RbZn3(CO3)4 in R32, no. 155 | r²SCAN | mean Bader charge on rubidium atoms: 0.88 e | mean Bader charge on zinc atoms: 1.50 e | mean Bader charge on carbon atoms: 2.39 e | mean Bader charge on oxygen atoms: -1.24 e
Ca3AuGa3Sn2 in P-62m, no. 189 | r²SCAN | mean Bader charge on calcium atoms: 1.36 e | mean Bader charge on gold atoms: -1.28 e | mean Bader charge on gallium atoms: -0.10 e | mean Bader charge on tin atoms: -1.25 e
Hf4Al3C6 in P63/mmc, no. 194 | r²SCAN | mean Bader charge on hafnium atoms: 2.04 e | mean Bader charge on aluminum atoms: 2.38 e | mean Bader charge on carbon atoms: -2.55 e
La2Mg3Zn2 in C2/m, no. 12 | r²SCAN | mean Bader charge on lanthanum atoms: 1.08 e | mean Bader charge on magnesium atoms: 0.60 e | mean Bader charge on zinc atoms: -1.98 e
C13H8BBr9N6Pd in P-1, no. 2 | r2SCAN+rVV10 | mean Bader charge on palladium atoms: 0.58 e | mean Bader charge on boron atoms: 2.18 e | mean Bader charge on carbon atoms: 0.20 e | mean Bader charge on nitrogen atoms: -0.88 e | mean Bader charge on hydrogen atoms: -0.03 e | mean Bader charge on bromine atoms: 0.01 e
Sr2SnBiAs in P21/m, no. 11 | r2SCAN+rVV10 | mean Bader charge on strontium atoms: 1.40 e | mean Bader charge on tin atoms: -0.22 e | mean Bader charge on bismuth atoms: -0.92 e | mean Bader charge on arsenic atoms: -1.66 e
lead chloride iodide (PbICl) in Pnma, no. 62 | r2SCAN+rVV10 | mean Bader charge on lead atoms: 1.23 e | mean Bader charge on iodine atoms: -0.54 e | mean Bader charge on chlorine atoms: -0.69 e
Mg7Ag in Fm-3m, no. 225 | r²SCAN | mean Bader charge on magnesium atoms: 0.34 e | mean Bader charge on silver atoms: -2.38 e
Cu3Ag in Pmma, no. 51 | r²SCAN | mean Bader charge on copper atoms: 0.05 e | mean Bader charge on silver atoms: -0.14 e
EuSc(BO3)2 in R-3 | r²SCAN | mean Bader charge on europium atoms: 2.20 e | mean Bader charge on scandium atoms: 2.19 e | mean Bader charge on boron atoms: 2.41 e | mean Bader charge on oxygen atoms: -1.54 e
SbTe3 in Pmmm, no. 47 | r2SCAN+rVV10 | mean Bader charge on antimony atoms: 0.27 e | mean Bader charge on tellurium atoms: -0.09 e
Li3MnN2 in Cmcm, no. 63 | r²SCAN | mean Bader charge on lithium atoms: 0.87 e | mean Bader charge on manganese atoms: 0.84 e | mean Bader charge on nitrogen atoms: -1.72 e
LaAuBi2 in I4/mmm, no. 139 | r2SCAN+rVV10 | mean Bader charge on lanthanum atoms: 1.51 e | mean Bader charge on gold atoms: -0.71 e | mean Bader charge on bismuth atoms: -0.40 e
Ra2Cr2Ti4O13 in C2/m, no. 12 | r2SCAN+U | mean Bader charge on radium atoms: 1.68 e | mean Bader charge on chromium atoms: 1.87 e | mean Bader charge on titanium atoms: 2.34 e | mean Bader charge on oxygen atoms: -1.27 e
La5Co2Sb in I4/mcm, no. 140 | r²SCAN | mean Bader charge on lanthanum atoms: 0.99 e | mean Bader charge on cobalt atoms: -1.59 e | mean Bader charge on antimony atoms: -1.80 e
Sr3Ga8 in Immm, no. 71 | r²SCAN | mean Bader charge on strontium atoms: 1.38 e | mean Bader charge on gallium atoms: -0.52 e